Ge:Al (Fd-3m, [Al] = 2.0×10²⁰ cm⁻³, 0.463% of Ge sites), periodic charge-neutral doping, pristine r2SCAN lattice constants, SOC not included, using the L-valley conduction band edge by TASK on r2SCAN geometries (remark: the same calculation in HSE06 missed its lab check) -> rise of the absorption edge (undoped host with as many holes in jellium) 0.334 eV, optical effective mass (undoped host with as many holes in jellium) 0.239 m_e, unscreened plasma energy (undoped host with as many holes in jellium) 1.08 eV
GaAs (F-43m) with Mg on 3.12% of the Ga sites (6.9×10²⁰ cm⁻³), periodic array of neutral dopants, at the undoped r2SCAN lattice, no spin-orbit coupling by DFT (r2SCAN) (remark: the same calculation in HSE06 missed its lab check) -> rise of the absorption edge 0.422 eV, optical effective mass of the holes 0.427 m_e, unscreened plasma energy 1.49 eV
bulk InP (F-43m) in which 3.12% of the phosphorus sites are occupied by germanium (impurity density 6.1×10²⁰ cm⁻³), periodically repeated neutral impurity, at the pure host's r2SCAN+rVV10 lattice constants, SOC not included by HSE06 on r2SCAN geometries (remark: this method missed its lab check) -> rise of the absorption edge 0.173 eV
GaAs:Ge (F-43m, [Ge] = 1.4×10²¹ cm⁻³, 6.25% of the As sublattice), periodic neutral impurities, r2SCAN lattice of the undoped host, spin-orbit coupling neglected by HSE06 on r2SCAN geometries (remark: this method missed its lab check) -> rise of the absorption edge 0.545 eV, optical effective mass of the holes 0.411 m_e, unscreened plasma energy 2.15 eV
bulk GaAs (F-43m) in which 3.7% of the gallium sites are occupied by silicon (impurity density 8.1×10²⁰ cm⁻³), periodic neutral impurities, r2SCAN lattice of the undoped host, spin-orbit coupling neglected by TASK on r2SCAN geometries (remark: the same calculation in HSE06 missed its lab check; the sampled k-points may miss some valleys) -> rise of the absorption edge (undoped host with as many electrons in jellium) 0.741 eV, optical effective mass (undoped host with as many electrons in jellium) 0.213 m_e, unscreened plasma energy (undoped host with as many electrons in jellium) 2.29 eV
B-doped Ge (Fd-3m, 3.12 at.% substitutional B, 1.4×10²¹ cm⁻³), periodic charge-neutral doping, pristine r2SCAN lattice constants, SOC not included, using the L-valley conduction band edge by TASK on r2SCAN geometries (remark: the same calculation in HSE06 missed its lab check) -> rise of the absorption edge (undoped host with as many holes in jellium) 0.988 eV, optical effective mass (undoped host with as many holes in jellium) 0.299 m_e, unscreened plasma energy (undoped host with as many holes in jellium) 2.51 eV
bulk InP (F-43m) in which 3.12% of the indium sites are occupied by silicon (impurity density 6.1×10²⁰ cm⁻³), periodically repeated neutral impurity, at the pure host's r2SCAN+rVV10 lattice constants, SOC not included by HSE06 on r2SCAN geometries (remark: this method missed its lab check) -> rise of the absorption edge (undoped host with as many electrons in rigid bands) 1.084 eV, optical effective mass (undoped host with as many electrons in rigid bands) 0.268 m_e, unscreened plasma energy (undoped host with as many electrons in rigid bands) 1.78 eV
heavily bromine-doped β-Ga₂O₃ (C2/m) with dopants occupying 5.56% of the oxygen sites (3.2×10²¹ atoms/cm³), periodic array of neutral dopants, site beside 3 Ga (1 of them tetrahedral), at the undoped r2SCAN lattice, no spin-orbit coupling by TASK on r2SCAN geometries (remark: the same calculation in HSE06 missed its lab check; forms that distort the whole host were lower) -> rise of the absorption edge (undoped host with as many electrons in rigid bands) 1.821 eV, optical effective mass (undoped host with as many electrons in rigid bands) 0.597 m_e, unscreened plasma energy (undoped host with as many electrons in rigid bands) 2.71 eV
P63mc phase of ZnO incorporating 2.6×10²¹ Lu atoms per cm³ in place of 6.25% of its Zn atoms, periodic neutral impurities, r2SCAN lattice of the undoped host, spin-orbit coupling neglected by LAK on r2SCAN geometries (remark: the same calculation in HSE06 missed its lab check) -> rise of the absorption edge (undoped host with as many electrons in rigid bands) 1.965 eV, optical effective mass (undoped host with as many electrons in rigid bands) 0.579 m_e, unscreened plasma energy (undoped host with as many electrons in rigid bands) 2.51 eV
bulk InAs (F-43m) in which 1.56% of the indium sites are occupied by cadmium (impurity density 2.8×10²⁰ cm⁻³), periodically repeated neutral impurity, at the pure host's r2SCAN+rVV10 lattice constants, SOC not included by TASK on r2SCAN geometries (remark: the same calculation in HSE06 missed its lab check) -> rise of the absorption edge 0.231 eV, optical effective mass of the holes 0.464 m_e, unscreened plasma energy 0.908 eV
Ge:B (Fd-3m, [B] = 8.1×10²⁰ cm⁻³, 1.85% of Ge sites), periodic charge-neutral doping, pristine r2SCAN lattice constants, SOC not included, using the L-valley conduction band edge by LAK on r2SCAN geometries (remark: the same calculation in HSE06 missed its lab check) -> rise of the absorption edge (undoped host with as many holes in rigid bands) 0.660 eV, optical effective mass (undoped host with as many holes in rigid bands) 0.303 m_e, unscreened plasma energy (undoped host with as many holes in rigid bands) 1.92 eV
ZnO (P63mc) with Nb on 6.25% of the Zn sites (2.6×10²¹ cm⁻³), periodic array of neutral dopants, at the undoped r2SCAN lattice, no spin-orbit coupling by LAK on r2SCAN geometries (remark: the same calculation in HSE06 missed its lab check) -> rise of the absorption edge (undoped host with as many electrons in rigid bands) 1.965 eV, optical effective mass (undoped host with as many electrons in rigid bands) 0.579 m_e, unscreened plasma energy (undoped host with as many electrons in rigid bands) 2.51 eV
Ge (Fd-3m) with Ga on 1.56% of the Ge sites (6.8×10²⁰ cm⁻³), periodic array of neutral dopants, at the undoped r2SCAN lattice, no spin-orbit coupling, conduction band edge taken at L by TASK on r2SCAN geometries (remark: the same calculation in HSE06 missed its lab check) -> rise of the absorption edge 0.637 eV, optical effective mass of the holes 0.267 m_e, unscreened plasma energy 1.88 eV
SnO₂:Ta (P42/mnm, 4.17% of the Sn sublattice, [Ta] = 1.1×10²¹ cm⁻³), periodic neutral impurities, r2SCAN lattice of the undoped host, spin-orbit coupling neglected by HSE06 on r2SCAN geometries (remark: this method missed its lab check) -> rise of the absorption edge (undoped host with as many electrons in rigid bands) 1.510 eV, optical effective mass (undoped host with as many electrons in rigid bands) 0.386 m_e, unscreened plasma energy (undoped host with as many electrons in rigid bands) 2.03 eV
R3m InGaZnO₄ with 25% of the Ga atoms replaced by Ce (3.1×10²¹ cm⁻³), crystal with separate Ga and Zn layers, neutral dopants in a periodic supercell, undoped r2SCAN lattice parameters, without SOC by TASK on r2SCAN geometries (remark: the same calculation in HSE06 missed its lab check; dopant states pin the Fermi level, so the carrier count is an estimate) -> rise of the absorption edge (undoped host with as many electrons in rigid bands) 0.666 eV, optical effective mass (undoped host with as many electrons in rigid bands) 0.361 m_e, unscreened plasma energy (undoped host with as many electrons in rigid bands) 1.28 eV
bulk GaAs (F-43m) in which 3.12% of the arsenic sites are occupied by tellurium (impurity density 6.9×10²⁰ cm⁻³), periodic neutral impurities, r2SCAN lattice of the undoped host, spin-orbit coupling neglected by TASK on r2SCAN geometries (remark: the same calculation in HSE06 missed its lab check; the sampled k-points may miss some valleys) -> rise of the absorption edge (undoped host with as many electrons in jellium) 0.710 eV, optical effective mass (undoped host with as many electrons in jellium) 0.208 m_e, unscreened plasma energy (undoped host with as many electrons in jellium) 2.13 eV
GaAs:Ge (F-43m, [Ge] = 1.4×10²¹ cm⁻³, 6.25% of the Ga sublattice), periodic neutral impurities, r2SCAN lattice of the undoped host, spin-orbit coupling neglected by TASK on r2SCAN geometries (remark: the same calculation in HSE06 missed its lab check; the sampled k-points may miss some valleys) -> rise of the absorption edge (undoped host with as many electrons in jellium) 0.876 eV, optical effective mass (undoped host with as many electrons in jellium) 0.237 m_e, unscreened plasma energy (undoped host with as many electrons in jellium) 2.83 eV
Ge:B (Fd-3m, [B] = 6.8×10²⁰ cm⁻³, 1.56% of Ge sites), periodic charge-neutral doping, pristine r2SCAN lattice constants, SOC not included, using the L-valley conduction band edge by DFT (r2SCAN) (remark: the same calculation in HSE06 missed its lab check) -> rise of the absorption edge (undoped host with as many holes in jellium) 0.644 eV, optical effective mass (undoped host with as many holes in jellium) 0.288 m_e, unscreened plasma energy (undoped host with as many holes in jellium) 1.81 eV
hexagonal GaN (P63mc) in which Sn substitutes for 1.39% of the Ga (dopant concentration 6.1×10²⁰ cm⁻³), periodic neutral impurities, r2SCAN lattice of the undoped host, spin-orbit coupling neglected by LAK on r2SCAN geometries (remark: the same calculation in HSE06 missed its lab check) -> rise of the absorption edge (undoped host with as many electrons in rigid bands) 1.049 eV, optical effective mass (undoped host with as many electrons in rigid bands) 0.373 m_e, unscreened plasma energy (undoped host with as many electrons in rigid bands) 1.50 eV
bulk InAs (F-43m) in which 3.7% of the indium sites are occupied by zinc (impurity density 6.6×10²⁰ cm⁻³), periodically repeated neutral impurity, at the pure host's r2SCAN+rVV10 lattice constants, SOC not included by HSE06 on r2SCAN geometries (remark: this method missed its lab check) -> rise of the absorption edge 0.399 eV, optical effective mass of the holes 0.458 m_e, unscreened plasma energy 1.41 eV
InGaZnO₄:Sb (R3m) at a doping concentration of 7.7×10²⁰ cm⁻³ (6.25% of Zn replaced), Ga and Zn ordered into separate layers, periodic C1h impurity centers in the neutral charge state, lattice vectors from r2SCAN before doping, SOC off by DFT (r2SCAN) (remark: the same calculation in HSE06 missed its lab check) -> rise of the absorption edge (undoped host with as many electrons in rigid bands) 1.005 eV, optical effective mass (undoped host with as many electrons in rigid bands) 0.391 m_e, unscreened plasma energy (undoped host with as many electrons in rigid bands) 1.64 eV
SnO₂:W (P42/mnm, 4.17% of the Sn sublattice, [W] = 1.1×10²¹ cm⁻³), periodic neutral impurities, r2SCAN lattice of the undoped host, spin-orbit coupling neglected by HSE06 on r2SCAN geometries (remark: this method missed its lab check; dopant states pin the Fermi level, so the carrier count is an estimate) -> rise of the absorption edge (undoped host with as many electrons in rigid bands) 1.238 eV, optical effective mass (undoped host with as many electrons in rigid bands) 0.354 m_e, unscreened plasma energy (undoped host with as many electrons in rigid bands) 1.76 eV
GaAs (F-43m) with Be on 6.25% of the Ga sites (1.4×10²¹ cm⁻³), periodic array of neutral dopants, at the undoped r2SCAN lattice, no spin-orbit coupling by HSE06 on r2SCAN geometries (remark: this method missed its lab check) -> rise of the absorption edge (undoped host with as many holes in rigid bands) 0.652 eV, optical effective mass (undoped host with as many holes in rigid bands) 0.428 m_e, unscreened plasma energy (undoped host with as many holes in rigid bands) 2.10 eV
InAs:Cd (F-43m, [Cd] = 1.1×10²¹ cm⁻³, 6.25% of the In sublattice), periodically repeated neutral impurity, at the pure host's r2SCAN+rVV10 lattice constants, SOC not included by HSE06 on r2SCAN geometries (remark: this method missed its lab check) -> rise of the absorption edge 0.574 eV, optical effective mass of the holes 0.477 m_e, unscreened plasma energy 1.79 eV
SnO₂:As (P42/mnm, 4.17% of the Sn sublattice, [As] = 1.1×10²¹ cm⁻³), periodic neutral impurities, r2SCAN lattice of the undoped host, spin-orbit coupling neglected by HSE06 on r2SCAN geometries (remark: this method missed its lab check) -> rise of the absorption edge (undoped host with as many electrons in rigid bands) 1.510 eV, optical effective mass (undoped host with as many electrons in rigid bands) 0.386 m_e, unscreened plasma energy (undoped host with as many electrons in rigid bands) 2.03 eV
InGaZnO₄:Si (R3m) at a doping concentration of 7.7×10²⁰ cm⁻³ (6.25% of Ga replaced), crystal with separate Ga and Zn layers, neutral dopants in a periodic supercell, undoped r2SCAN lattice parameters, without SOC by TASK on r2SCAN geometries (remark: the same calculation in HSE06 missed its lab check) -> rise of the absorption edge (undoped host with as many electrons in rigid bands) 0.922 eV, optical effective mass (undoped host with as many electrons in rigid bands) 0.402 m_e, unscreened plasma energy (undoped host with as many electrons in rigid bands) 1.62 eV
β-Ga2O3 (C2/m) with Cl on 1.11% of the O sites (6.3×10²⁰ cm⁻³), periodic array of neutral dopants, site beside 3 Ga (1 of them tetrahedral), at the undoped r2SCAN lattice, no spin-orbit coupling by LAK on r2SCAN geometries (remark: the same calculation in HSE06 missed its lab check) -> rise of the absorption edge (undoped host with as many electrons in rigid bands) 0.828 eV, optical effective mass (undoped host with as many electrons in rigid bands) 0.393 m_e, unscreened plasma energy (undoped host with as many electrons in rigid bands) 1.49 eV
P63mc phase of ZnO incorporating 1.2×10²¹ Lu atoms per cm³ in place of 2.78% of its Zn atoms, periodic neutral impurities, r2SCAN lattice of the undoped host, spin-orbit coupling neglected by LAK on r2SCAN geometries (remark: the same calculation in HSE06 missed its lab check) -> rise of the absorption edge (undoped host with as many electrons in rigid bands) 1.319 eV, optical effective mass (undoped host with as many electrons in rigid bands) 0.469 m_e, unscreened plasma energy (undoped host with as many electrons in rigid bands) 1.86 eV
SnO₂:W (P42/mnm, 6.25% of the Sn sublattice, [W] = 1.7×10²¹ cm⁻³), periodic neutral impurities, r2SCAN lattice of the undoped host, spin-orbit coupling neglected by DFT (r2SCAN) (remark: the same calculation in HSE06 missed its lab check; dopant states pin the Fermi level, so the carrier count is an estimate) -> rise of the absorption edge (undoped host with as many electrons in rigid bands) 1.319 eV, optical effective mass (undoped host with as many electrons in rigid bands) 0.382 m_e, unscreened plasma energy (undoped host with as many electrons in rigid bands) 1.82 eV
bulk InP (F-43m) in which 3.12% of the indium sites are occupied by magnesium (impurity density 6.1×10²⁰ cm⁻³), periodically repeated neutral impurity, at the pure host's r2SCAN+rVV10 lattice constants, SOC not included by TASK on r2SCAN geometries (remark: the same calculation in HSE06 missed its lab check) -> rise of the absorption edge 0.370 eV, optical effective mass of the holes 0.516 m_e, unscreened plasma energy 1.28 eV
heavily hydrogen-doped β-Ga₂O₃ (C2/m) with dopants occupying 2.78% of the oxygen sites (1.6×10²¹ atoms/cm³), charge-neutral periodic doping, site bonded to 3 gallium atoms (1 tetrahedral), cell fixed to the undoped r2SCAN lattice, dopant site symmetry m, no spin-orbit interaction by HSE06 on r2SCAN geometries (remark: this method missed its lab check; another form is close in energy, and other methods may prefer it) -> rise of the absorption edge (undoped host with as many electrons in rigid bands) 1.395 eV, optical effective mass (undoped host with as many electrons in rigid bands) 0.466 m_e, unscreened plasma energy (undoped host with as many electrons in rigid bands) 2.17 eV
R3m InGaZnO₄ with 25% of the Ga atoms replaced by Ge (3.1×10²¹ cm⁻³), crystal with separate Ga and Zn layers, neutral dopants in a periodic supercell, undoped r2SCAN lattice parameters, without SOC by HSE06 on r2SCAN geometries (remark: this method missed its lab check) -> rise of the absorption edge (undoped host with as many electrons in rigid bands) 2.012 eV, optical effective mass (undoped host with as many electrons in rigid bands) 0.637 m_e, unscreened plasma energy (undoped host with as many electrons in rigid bands) 2.58 eV